We ran DD-r²SCAN on W on Hf's site in HfZrO4 [Pc] (net spin 1 μB at charge -3 and 0 μB at charge -4) and found that its charge-state transition level (4-/3-) referenced to the VBM is 5.88 eV and its charge-state transition level (4-/3-) under the CBM is 0.45 eV. When the reaction RuO4(g) + 4 CH3CH(CH3)OH(g) → Ru(s) + 4 CH3C(CH3)O(g) + 4 H2O(g) is calculated with rev-vdW-DF2 (remark: this method missed its lab check, putting depositions too far uphill), the E_elec(products) − E_elec(reactants) is -3.47 eV, the Gibbs reaction energy at 200 °C, all gases at 1 bar each is -6.28 eV, the Gibbs reaction energy at 300 °C, all gases at 1 bar each is -6.81 eV and the Gibbs reaction energy at 400 °C, all gases at 1 bar each is -7.34 eV. When an isolated pair of neutral Pd and Sb atoms (lowest electronic state found) is calculated with scalar-relativistic r²SCAN, the energy of the highest occupied orbital at an internuclear distance of 2.4 Å is -4.93 eV. We ran optB88-vdW//rev-vdW-DF2 on MoO2Cl2* + H* → MoO2Cl* + HCl* over Mo(321) at an H precoverage of 10.8 per nm² (periodic surface cell of 1.11 square nanometres) (remark: the same calculation in rev-vdW-DF2 missed its lab check on clean surfaces' barriers; the layer rearranges into a higher form than its reference, and a lower one may exist; only an estimate, as no saddle converged; the clean surface's value is doubtful) and found that its transition-state destabilisation relative to the clean surface, both energies referenced to the gas (positive = less stable) is 1.51 eV. When gaseous Mo(CO)5(PMe3)⁻ (doublet, anion of: pentacarbonyl(trimethylphosphine)molybdenum) is calculated with ωB97X-D3(BJ) (remark: more diffuse functions might bind the anion more; the ion is at best metastable), the zero-point energy correction is 4.169 eV. When the reaction SiH3(g) + Cl* → SiH3Cl(g) (abstraction by a radical) at a surface Si atom that is rebonded to a step on Cl-covered Si(001)-2×1 with rebonded SB steps (4.73 nm² cell) is calculated with HSE06-D3(BJ)//r²SCAN+rVV10 (remark: not checked against measurements; an electron probably moves on adsorption; its electronic state is in doubt; the surface has already gained unpaired spins), the reactant adsorption energy (negative if bound) is -0.86 eV. We ran r²SCAN ΔSCF on HSE06 geometries on a Ga atom (bonded to 4 As at 2.44 to 2.51 Å; 2.3 Å into the GaAs from the interface) in a stack of As-terminated GaAs(001) capped with Al2O3 (remark: atoms' shifts narrowly missed their lab check; one small model of the interface) and found that its Ga 2p chemical shift from the average binding energy in the bulk-like region of the GaAs is 0.04 eV. When the decomposition of adsorbed CHC to adsorbed C2 and adsorbed H on silicon-terminated HfSi(210) (indexed with b < c < a) is calculated with r²SCAN+rVV10//rev-vdW-DF2 (remark: the same calculation in rev-vdW-DF2 missed its lab check), the activation energy from the adsorbed reactant is 1.11 eV. We ran r²SCAN+rVV10//PBE0-D3(BJ) on the gas-phase reaction CH3CH(CH3)NCHCH3 → CH3CHNCHCH3 + CH3 (remark: not checked against measurements) and found that its molar enthalpy of reaction at 298 K is 274.5 kJ mol⁻¹. When the Rh(001)/P4mm-PbTiO3(001)/Rh(001) junction in short circuit (17 cation planes thick, ending in TiO2, fcc Rh strained to fit the film, abrupt single-domain model) is calculated with TASK on r²SCAN+rVV10 geometries (remark: the same calculation in r2SCAN+rVV10 missed its lab check; carriers spilled into the film in r2SCAN+rVV10, so barriers and fields reflect a pinned band edge, not the interface; includes any change in the interface's bonding), the change in electron Schottky barrier height on polarization reversal (P away from minus toward the electrode) is 1.22 eV. We ran harmonic transition-state theory on r²SCAN+rVV10//rev-vdW-DF2 on the breakup of adsorbed Al(CH3CH(CH2)CH3)Cl into surface-bound AlCl and CH3CH(CH2)CH3 fragments on the Al/Ir-terminated (110) face of IrAl (remark: the same calculation in rev-vdW-DF2 missed its lab check on barriers) and found that its log10(kf/s⁻¹) at 200 °C is 8.4, its log10(kf/s⁻¹) at 300 °C is 9.1, its log10(kf/s⁻¹) at 400 °C is 9.5 and its 300 °C reverse rate constant per site at unit coverages, log10(k/s⁻¹) is 6.2. We ran PBEsol ΔSCF on HSE06 geometries on an O atom (bonded to 2 Al at 1.70 to 1.73 Å with an angle of 133°; 1.5 Å from the defect's centre; 4.9 Å into the amorphous Al2O3 from the interface at the Ga face (0001) of Al0.25Ga0.75N) at an O vacancy (charge +1; spin moment 1 μB; 4.8 Å into the amorphous Al2O3 from the interface at the Ga face (0001) of Al0.25Ga0.75N) in a stack of Al0.25Ga0.75N(0001)–Al2O3 interface structure (remark: atoms' shifts narrowly missed their lab check; one small model of the interface; the glass has partly ordered; the mean of any spin-split line; atoms move off their sites) and found that its EB(O 1s, with defect) − EB(O 1s, same atom without defect) is 0.66 eV. When a Hf atom (bonded to 5 O at 2.06 to 2.45 Å and 1 C at 2.20 Å; 2.3 Å into the monoclinic HfO2(001) from the electrode's outer plane) in a stack of TaC–monoclinic HfO2–TaC junction with all three layers (001)-oriented is calculated with PBEsol ΔSCF on r²SCAN geometries (remark: atoms' shifts narrowly missed their lab check; one small model of the interface; a final state screened by an electron from the metal, up to 1 eV under the poorly screened one; the oxide's binding energies are probably too high), the shift in Hf 4f core-electron binding energy (CEBE) on going from HfF4 gas (vacuum-level zero) to the solid (Fermi-level zero) is -8.81 eV. When the isolated neutral Sr–Cd diatomic system (lowest electronic state found, head-on collision, vs. center-of-mass energy) is calculated with scalar-relativistic PBE0 (remark: not checked against measurements), the minimum interatomic separation R_min in a collision at 1 eV is 2.727 Å, the minimum interatomic separation R_min in a collision at 3 eV is 2.317 Å, the minimum interatomic separation R_min in a collision at 10 eV is 1.861 Å, the minimum interatomic separation R_min in a collision at 30 eV is 1.507 Å, the minimum interatomic separation R_min in a collision at 100 eV is 1.180 Å and the minimum interatomic separation R_min in a collision at 300 eV is 0.925 Å. When gaseous YCl2(SH)⁺ (doublet, cation of: dichloro(sulfanyl)yttrium) is calculated with ωB97X-D3(BJ), the minimum Y–Cl distance between central atom and ligand is 2.357 Å, the maximum centre-to-ligand Y–Cl distance is 2.395 Å, the Y–S separation is 2.702 Å, the Cl–Y–Cl valence angle is 114 deg, the smallest Cl–Y–S valence angle is 73 deg and the θ_max(Cl–Y–S) is 103 deg. We ran scalar-relativistic ωB97M-V on the isolated neutral Mo–Pb diatomic system (lowest electronic state found, relative to the separated-atom limit) (remark: not checked against measurements; lacks spin-orbit coupling, which matters here) and found that its energy relative to the separated atoms at R = 1.8 Å is 10.66 eV, its energy relative to the separated atoms at R = 2 Å is 3.642 eV, its energy relative to the separated atoms at R = 2.2 Å is 0.660 eV, its energy relative to the separated atoms at R = 2.4 Å is -0.527 eV and its energy relative to the separated atoms at R = 2.6 Å is -1.138 eV.